{"formula": "Cu₄Ni₃Mo", "sg": "P4̄m2", "xc": "DFT-PBEsol", "density of states within about 0.2 eV of the Fermi level [states/eV per atom]": 1.198, "largest spin moment on one atom [μB]": 0.008, "shear modulus (Hill average) [GPa]": 56.52, "Young's modulus (Hill average) [GPa]": 155.2, "elastic constant C11 [GPa]": 249.2, "elastic constant C12 [GPa]": 164.0}
{"formula": "MnZrGe", "sg": "P6̄2m", "case": "uud spin arrangement", "xc": "DFT (LDA)", "remark": "doubtful: it relaxed to a cell whose proportions differ from the given one's by over 8%", "density of states within about 0.2 eV of the Fermi level [states/eV per atom]": 0.597, "largest spin moment on one atom [μB]": 0.000}